formula	case	theory	remark	energy relative to F on the surface [eV]
interstitial F atom beneath the C54-TiSi2(111) surface with Si termination	axes a < b < c, the most weakly bound atom of an adsorbed layer of 10.3 F atoms/nm² (7 per cell), with the others left on the surface, most stable site 2.15 to 4.3 Å deep	BEEF-vdW on rescaled rev-vdW-DF2 geometries	the same calculation in rev-vdW-DF2 missed its lab check on pure metals; the clean surface is partly reconstructed; the layer reconstructs the surface, and other reconstructions may be lower; metastable, as a structure with a displaced host atom lies lower	4.25
atomic fluorine occupying a subsurface interstice of aluminum/iridium-terminated IrAl(110)	2.0 F atoms/nm², most stable site 2.15 to 4.3 Å deep	rev-vdW-DF2	this method missed its lab check on pure metals; reference state: has an imaginary mode, so a lower structure may lie near	5.28